Computed values

excess Zn atom in non-crystalline Zn₂SiO₄, mean of per-cell minimum-energy sites | DD-PBE0 on r2SCAN geometries (remark: not checked against measurements; a learned potential made the glass; a charge between them is left out, as it didn't stay on the guest) | transition level ε(+2/0) measured from the VBM: 4.09 eV
excess Co atom in non-crystalline ZrO₂, mean of per-cell minimum-energy sites | DD-PBE0 on r2SCAN geometries (remark: not checked against measurements; a learned potential made the glass) | transition level ε(+3/+2) measured from the VBM: 1.61 eV | transition level ε(+2/+1) measured from the VBM: 4.04 eV
excess Ru atom in non-crystalline GeSe, mean of per-cell minimum-energy sites | r2SCAN+rVV10 on r2SCAN geometries (remark: not checked against measurements; a learned potential made the glass; charge or spin leaves the guest in some cells; inside a band) | transition level ε(+4/+3) measured from the VBM: -0.19 eV | transition level ε(+3/+2) measured from the VBM: -0.02 eV
alpha-Al2O3 (space group R-3c), Ge on Al's site next to a vacancy of O, net spin 1 μB at charge +2 and 0 μB at charge +1 | DFT (r2SCAN) (remark: one charge is never the lowest (negative U); this method missed its lab check) | transition level ε(+2/+1) measured from the VBM: 1.46 eV | transition level ε(+2/+1) measured down from the CBM: 5.69 eV
MgZnO2 (space group Pmc21), Ag on Zn's site, an ordered alloy | r2SCAN with HSE06 band edges (remark: less sure for a partly filled d or f shell; the host's gap may be too narrow; this method missed its lab check) | transition level ε(+1/0) measured from the VBM: 1.01 eV | transition level ε(+1/0) measured down from the CBM: 2.85 eV | transition level ε(0/−1) measured from the VBM: 1.98 eV | transition level ε(0/−1) measured down from the CBM: 1.89 eV
tetragonal perovskite TiPbO₃, substitutional Na impurity at the Pb site | DD-RSH-CAM (remark: a charge may not be stable; this method missed its lab check) | transition level ε(+1/−1) measured from the VBM: 0.06 eV | transition level ε(+1/−1) measured down from the CBM: 3.80 eV
diamond cubic Si, complex of a Ge substitutional and a N substitutional, net magnetization 0 μB (q = +1), 1 μB (q = 0) | DFT (r2SCAN) (remark: this method missed its lab check) | transition level ε(+1/0) measured from the VBM: 0.04 eV | transition level ε(+1/0) measured down from the CBM: 0.73 eV
alpha-Ge, I substitutional | DD-RSH-CAM (remark: an unsure finite-size correction; spin-orbit coupling matters here, and is left out; a charge may not be stable; this method missed its lab check) | transition level ε(0/−1) measured from the VBM: 0.63 eV | transition level ε(0/−1) measured down from the CBM: 0.08 eV
α-quartz SiO₂ (space group #154), complex of a substitutional S impurity at the O site and a substitutional Zr impurity at the Si site, net magnetization 1 μB (q = +1), 0 μB (q = 0) | HISS (remark: it has rearranged away from the named sites; this method missed its lab check) | transition level ε(+1/0) measured from the VBM: 2.98 eV | transition level ε(+1/0) measured down from the CBM: 5.99 eV
HfSiO₄ (space group #141), complex of a substitutional La impurity at the Hf site and a substitutional Ti impurity at the Hf site, most stable configuration of each charge state | DD-r2SCAN (remark: not checked against measurements) | transition level ε(+1/0) measured from the VBM: 0.95 eV | pressure coefficient of ε(+1/0) − EV: -6 meV/GPa | pressure coefficient of the depth of the (+1/0) charge transition level below the conduction band edge: 30 meV/GPa
tetragonal TiSrO₃, substitutional Co impurity at the Ti site, spin-polarized, total moment 3 μB at charge state 0 and 4 μB at charge state -1, not the lowest-energy structure but a metastable one at charge state 0 | hybrid DFT (HSE06) (remark: depends on the cell's size; the host itself traps this carrier about as well; may include a distortion of the host itself) | transition level ε(0/−1) measured from the VBM: 0.61 eV | transition level ε(0/−1) measured down from the CBM: 2.74 eV
zinc-blende GaP (space group F-43m), Rh on Ga's site | hybrid DFT (HSE06) (remark: less sure for a partly filled d or f shell) | transition level ε(+1/0) measured from the VBM: 0.40 eV | transition level ε(+1/0) measured down from the CBM: 1.86 eV | transition level ε(0/−1) measured from the VBM: 1.23 eV | transition level ε(0/−1) measured down from the CBM: 1.03 eV | transition level ε(−1/−2) measured from the VBM: 1.60 eV | transition level ε(−1/−2) measured down from the CBM: 0.66 eV
zinc-blende BP (space group #216), interstitial Mn atom | r2SCAN with HSE06 band edges (remark: a lower state may be missing; less sure for a partly filled d or f shell; a charge may not be stable) | transition level ε(+2/+1) measured from the VBM: 0.16 eV | transition level ε(+2/+1) measured down from the CBM: 1.80 eV
ordered AlSb₀.₁₂₅As₀.₈₇₅ (space group #216), substitutional C impurity at the Al site, ordered alloy, 16e site, 3 As + 1 Sb neighbours at a mean 2.49 Å | hybrid DFT (HSE06) (remark: this method missed its lab check) | transition level ε(+1/0) measured from the VBM: 1.24 eV | transition level ε(+1/0) measured down from the CBM: 0.42 eV
cubic BAs (space group #216), substitutional Ti impurity at the B site | DD-RSH-CAM (remark: less sure for a partly filled d or f shell; this method missed its lab check) | transition level ε(0/−1) measured from the VBM: 1.32 eV | transition level ε(0/−1) measured down from the CBM: 0.47 eV
wurtzite GaN (space group P63mc), Mn on Ga's site next to Sn on Ga's site, in its lowest form at each charge | DFT (r2SCAN) (remark: not checked against measurements) | transition level ε(+1/0) measured from the VBM: 1.06 eV | pressure coefficient of ε(+1/0) − EV: 13 meV/GPa | pressure coefficient of the depth of the (+1/0) charge transition level below the conduction band edge: 23 meV/GPa
monoclinic HfO2 (space group P21/c), La on Hf's site next to interstitial Cu, net spin 0 μB at charge 0 and 1 μB at charge -1, in a metastable form at charge 0 | DD-r2SCAN (remark: one charge is never the lowest (negative U)) | transition level ε(0/−1) measured from the VBM: 5.69 eV | transition level ε(0/−1) measured down from the CBM: 0.89 eV
4H-SiC, complex of a C-on-Si antisite and a vacant Si site, most stable configuration of each charge state | hybrid DFT (HSE06) (remark: the spin is unsure; its two charges lie on unlike sites or axes; not checked against measurements) | transition level ε(0/−1) measured from the VBM: 1.45 eV | pressure coefficient of ε(0/-1) − EV: -2 meV/GPa | pressure coefficient of the depth of the (0/-1) charge transition level below the conduction band edge: 4 meV/GPa
zinc-blende ZnS (space group F-43m), I on S's site | HSE06 + a hydrogenic model with r2SCAN's band mass (remark: the host's gap may be too narrow; this method missed its lab check) | transition level ε(+1/0) measured from the VBM: 3.34 eV | transition level ε(+1/0) measured down from the CBM: 0.04 eV; vs expt.: ZnS (phase not stated): defect level below the conduction band 0.14 eV (for I, donor)
ordered Mg₀.₇₅Cd₀.₂₅Te (space group #215), substitutional Bi impurity at the Cd site, chemically ordered alloy | r2SCAN+rVV10 with HSE06 band edges (remark: spin-orbit coupling matters here, and is left out; the host's gap may be too narrow) | transition level ε(+1/0) measured from the VBM: 1.84 eV | transition level ε(+1/0) measured down from the CBM: 0.91 eV | transition level ε(0/−1) measured from the VBM: 2.32 eV | transition level ε(0/−1) measured down from the CBM: 0.43 eV
ordered ZnSe₀.₂₅S₀.₇₅ (space group #215), substitutional W impurity at the Zn site, chemically ordered alloy | DD-RSH-CAM (remark: spin-orbit coupling matters here, and is left out; less sure for a partly filled d or f shell) | transition level ε(+2/+1) measured from the VBM: 1.72 eV | transition level ε(+2/+1) measured down from the CBM: 1.99 eV | transition level ε(+1/0) measured from the VBM: 2.42 eV | transition level ε(+1/0) measured down from the CBM: 1.29 eV | transition level ε(0/−1) measured from the VBM: 3.38 eV | transition level ε(0/−1) measured down from the CBM: 0.32 eV
monoclinic ZrO2 (space group P21/c), C on O's site, on the O site with 4 Zr neighbours at a mean 2.21 Å, net spin 1 μB at charge -1 and 0 μB at charge -2 | HISS (remark: one charge is never the lowest (negative U); this method missed its lab check) | transition level ε(−1/−2) measured from the VBM: 3.49 eV | transition level ε(−1/−2) measured down from the CBM: 2.65 eV
Ga3AlP4 (space group P-43m), Ag on Al's site, an ordered alloy | DD-RSH-CAM (remark: less sure for a partly filled d or f shell) | transition level ε(0/−1) measured from the VBM: 0.58 eV | transition level ε(0/−1) measured down from the CBM: 1.79 eV | transition level ε(−1/−2) measured from the VBM: 0.98 eV | transition level ε(−1/−2) measured down from the CBM: 1.39 eV
hexagonal La₂O₃, substitutional In impurity at the La site | DD-RSH-CAM (remark: r2SCAN misplaces the host's 4f levels; the carriers may be the host's own; a charge may not be stable; the host's gap may be too wide) | transition level ε(+2/0) measured from the VBM: 1.98 eV | transition level ε(+2/0) measured down from the CBM: 4.25 eV
ZB InP, substitutional Bi impurity at the In site, most stable configuration of each charge state | DD-r2SCAN | transition level ε(+1/0) measured from the VBM: 0.77 eV | pressure coefficient of ε(+1/0) − EV: 13 meV/GPa | pressure coefficient of the depth of the (+1/0) charge transition level below the conduction band edge: 75 meV/GPa
rock-salt MgO, substitutional Hf impurity at the Mg site, net magnetization 0 μB (q = +2), 1 μB (q = +1) | HISS (remark: this method missed its lab check) | transition level ε(+2/+1) measured from the VBM: 6.19 eV | transition level ε(+2/+1) measured down from the CBM: 1.62 eV
B-Nb2O5 (space group C2/c), Zr on Nb's site | DD-RSH-CAM (remark: less sure for a partly filled d or f shell; a charge may not be stable; this method missed its lab check) | transition level ε(+1/0) measured from the VBM: 1.57 eV | transition level ε(+1/0) measured down from the CBM: 3.24 eV
β-Si₃N₄, complex of a substitutional Al impurity at the Si site and a Si-on-N antisite, N site in a shell of 3 Si, mean radius 1.73 Å, charge states +3 and +2 with net moments of 1 μB and 0 μB respectively, the +3 state being metastable | hybrid DFT (HSE06) (remark: it has rearranged away from the named sites; one charge is never the lowest (negative U)) | transition level ε(+3/+2) measured from the VBM: 0.02 eV | transition level ε(+3/+2) measured down from the CBM: 5.74 eV
diamond (C), complex of a Ge substitutional and a C interstitial, most stable configuration of each charge state | DD-r2SCAN (remark: the spin is unsure) | transition level ε(0/−1) measured from the VBM: 3.26 eV | pressure coefficient of ε(0/-1) − EV: 0 meV/GPa | pressure coefficient of the depth of the (0/-1) charge transition level below the conduction band edge: 6 meV/GPa
Al₇BN₈ (space group #8), substitutional C impurity at the B site, chemically ordered alloy | DD-RSH-CAM (remark: a charge may not be stable; the carriers may be the host's own; this method missed its lab check) | transition level ε(−2/−3) measured from the VBM: 5.81 eV | transition level ε(−2/−3) measured down from the CBM: 0.08 eV
C-type Dy₂O₃, substitutional Ag impurity at the Dy site, lattice site of multiplicity 8 and Wyckoff letter a, bonded to 6 O, bond lengths averaging 2.28 Å | r2SCAN with HSE06 band edges (remark: less sure for a partly filled d or f shell; the host's gap may be too narrow) | transition level ε(+2/+1) measured from the VBM: 0.83 eV | transition level ε(+2/+1) measured down from the CBM: 4.62 eV | transition level ε(+1/0) measured from the VBM: 1.26 eV | transition level ε(+1/0) measured down from the CBM: 4.19 eV | transition level ε(0/−1) measured from the VBM: 2.02 eV | transition level ε(0/−1) measured down from the CBM: 3.43 eV
w-AlN, substitutional K impurity at the Al site, net magnetization 1 μB (q = -1), 0 μB (q = -2) | DD-r2SCAN | transition level ε(−1/−2) measured from the VBM: 2.75 eV | transition level ε(−1/−2) measured down from the CBM: 3.90 eV